Calculated properties

At the r²SCAN+rVV10 level, tantalum cluster (n = 4) on a bare monoclinic-phase HfO₂(1̄11) substrate (most stable flat-lying geometry) shows a shortest Ta-Ta distance in the cluster of 2.42 Å, a distance to the nearest surface O atom of 2.09 Å, a net Bader charge of the cluster of 1.23 e, a net spin magnetization of the cluster by Hirshfeld partitioning of 0.0 μ_B and a cluster–support adhesion energy, E_adh (gas-phase cluster fixed in the adsorbed geometry as reference, positive for binding) of 9.48 eV.
At the r²SCAN+rVV10 level, one CO2 molecule in a-SiO₂ with OH:Si = 1:6 (Si₃₆O₇₅H₆ cell) (most stable location in one simulation box, center-to-nearest-atom distance in undisturbed glass: 3.02 Å, shortest O···O contact: 2.83 Å) (remark: not checked against measurements; the glass is a bond-switching model) shows a solution energy (relative to the free gas, negative if bound) of -0.40 eV and an E_sol(with ZPE) − E_sol(without ZPE) of 0.03 eV.
At the r2SCAN level, an O atom (bonded to 3 In and 1 Zn; 2.59 Å from the defect) at an O vacancy (charge +2; the missing O was bonded to 1 In and 2 Ga; nearest metals Ga at 1.6 Å, Ga at 2.1 Å, In at 2.3 Å, In at 3.3 Å and Zn at 3.6 Å) in non-crystalline InGaZnO₄ formed by cooling at 270 kelvin per picosecond (remark: not checked against measurements; a learned potential made the glass; includes a lasting rearrangement of the glass; without the cell's charged background, about 0.2 eV higher per unit of positive charge; with the core hole its sign may differ) shows a ΔEB(O 1s, initial state) with respect to the pristine-film O average of -0.22 eV and a change in the atom's initial-state O 1s binding energy on introducing the defect of 0.13 eV.
At the PBEsol level, copper (Cu) (space group Fm3̄m) (stretched along [111], otherwise unconstrained) shows a true stress σ at a tensile strain of 1% of 2.32 GPa, a true stress σ at a tensile strain of 2.5% of 5.58 GPa, a true stress σ at a tensile strain of 5% of 10.5 GPa, a true stress σ at a tensile strain of 7.5% of 14.7 GPa and a true stress σ at a tensile strain of 10% of 18.1 GPa.
At the PBEsol (partly with r²SCAN force constants) + T-matrix and Boltzmann transport level, interstitial Al in diamond-cubic Ge (space group Fd-3m) (charge +1, no free-carrier scattering, 1e20 defects/cm³) (remark: the same calculation in r2SCAN missed its lab check on dopants that give free carriers; from a small supercell, whose images affect the defect strongly; the host's gap nearly or wholly closes in this functional) shows a κ_lat at room temperature with defect-induced IFC changes alone (defect mass set to zero) of 36.8 W/m-K.
At the transition-state theory on r²SCAN+rVV10 with RPBE's prefactor level, the Mo monomer on Co(0001) with a quarter of the first-layer atoms replaced by Cu (remark: not checked against measurements; functionals disagree on its spin; the added element's arrangement is assumed) shows a single-path hopping rate in the most favourable direction at 25 °C of 3800 s⁻¹, a single-path hopping rate in the most favourable direction at 100 °C of 270000 s⁻¹, a single-path hopping rate in the most favourable direction at 250 °C of 3.5e+07 s⁻¹ and a single-path hopping rate in the most favourable direction at 400 °C of 5.1e+08 s⁻¹.
According to r²SCAN+rVV10, single Cr atom on freestanding pristine monolayer 1H-WSe₂ (at its adsorption site) (remark: this method missed its lab check) has an out-of-plane distance from the center plane of the sheet of 3.45 Å.
At the RPBE on rescaled r²SCAN geometries level, a freestanding nanowire (growth direction [111], diameter 1.33 nm) of ruthenium aluminide (RuAl) (space group Pm3̄m) (wire stoichiometry Al₂₇Ru₂₇, 54 atoms in the 1D unit cell) (remark: functionals differ widely on its moments) shows a density of states at the Fermi level of 1.15 states/(eV atom).